[DD-RSH-CAM] orthorhombic ordered BaSe0.25S0.75 [Cmmm, no. 65], interstitial Se (remark: further charges may be stable): (2+/0) CTL above the VBM = 1.07 eV, (2+/0) CTL below the CBM = 2.65 eV, (0/2−) CTL above the VBM = 3.35 eV, (0/2−) CTL below the CBM = 0.36 eV
[DD-RSH-CAM] Bi12SiO20 [I23], P on Si's site: (+/0) CTL above the VBM = 4.27 eV, (+/0) CTL below the CBM = 0.00 eV
[r²SCAN with HSE06 band edges] trigonal ordered ZnSe0.5S0.5 [P3m1, no. 156], interstitial S: (+/0) CTL above the VBM = 0.30 eV, (+/0) CTL below the CBM = 2.36 eV, (0/2−) CTL above the VBM = 2.34 eV, (0/2−) CTL below the CBM = 0.31 eV
[r²SCAN with HSE06 band edges] Mg6TiO8 [Fm-3m], Mg on Ti's site (remark: further charges may be stable): (−/2−) CTL above the VBM = 2.35 eV, (−/2−) CTL below the CBM = 3.12 eV
[r²SCAN+rVV10 with HSE06 band edges] tetragonal SnGa2MgAs4 [I-42m, no. 121], substitutional Tb impurity at the Mg site (remark: 4f levels left out): (+/0) CTL above the VBM = 1.16 eV, (+/0) CTL below the CBM = 0.01 eV
[r²SCAN with HSE06 band edges] triclinic Ca5Ge3O11 [P-1, no. 2], interstitial Ca (remark: further charges may be stable): (2+/0) CTL above the VBM = 3.65 eV, (2+/0) CTL below the CBM = 1.54 eV
[r²SCAN with HSE06 band edges] ZnSnP14 [Pnma], P vacancy, site 8d at 0.14 0.05 0.12 (remark: further charges may be stable): (+/−) CTL above the VBM = 1.01 eV, (+/−) CTL below the CBM = 0.88 eV
[HSE06] hafnon (hafnium(IV) silicate), substitutional N impurity at the O site complexed with antisite Si on the Hf sublattice: (3+/+) CTL above the VBM = 1.98 eV, (3+/+) CTL below the CBM = 5.26 eV, (+/0) CTL above the VBM = 2.45 eV, (+/0) CTL below the CBM = 4.79 eV, (0/−) CTL above the VBM = 2.50 eV, (0/−) CTL below the CBM = 4.74 eV
[r²SCAN+rVV10 with HSE06 band edges] α-NaFeO2-type potassium bismuth disulfide, substitutional Ni impurity at the Bi site (remark: further charges may be stable): (3+/2+) CTL above the VBM = 0.31 eV, (3+/2+) CTL below the CBM = 1.83 eV, (2+/0) CTL above the VBM = 0.63 eV, (2+/0) CTL below the CBM = 1.51 eV, (0/−) CTL above the VBM = 0.63 eV, (0/−) CTL below the CBM = 1.50 eV
[HSE06] gallium monophosphide, substitutional Zn impurity at the Ga site complexed with a Ga-site vacancy (remark: Zn_Ga–v_Ga can rearrange into a lower defect): (3−/4−) CTL above the VBM = 1.70 eV, (3−/4−) CTL below the CBM = 0.54 eV
[HSE06] GaAlSb2 [R3m], Sb vacancy, site 3a at 0 0 0.63: (3+/+) CTL above the VBM = 0.09 eV, (3+/+) CTL below the CBM = 0.96 eV, (+/−) CTL above the VBM = 0.45 eV, (+/−) CTL below the CBM = 0.60 eV
[HSE06] trigonal ordered Cd0.5Zn0.5Te [P3m1, no. 156], substitutional Gd impurity at the Cd site (remark: 4f levels left out): (+/0) CTL above the VBM = 1.67 eV, (+/0) CTL below the CBM = 0.02 eV
[r²SCAN with HSE06 band edges] Ag6Mo10O33 [P-1], interstitial H (remark: further charges may be stable): (+/0) CTL above the VBM = 2.03 eV, (+/0) CTL below the CBM = 1.09 eV
[HSE06] cubic La2BaO4 [Fd-3m, no. 227], H interstitial: (+/−) CTL above the VBM = 3.49 eV, (+/−) CTL below the CBM = 1.35 eV
[r²SCAN with HSE06 band edges] orthorhombic InLaSrO4 [Pca2_1, no. 29], substitutional Mg impurity at the La site: (0/−) CTL above the VBM = 1.04 eV, (0/−) CTL below the CBM = 3.27 eV
[r²SCAN+rVV10 with HSE06 band edges] Al4Sb3As [P-43m], interstitial H: (+/−) CTL above the VBM = 0.56 eV, (+/−) CTL below the CBM = 0.86 eV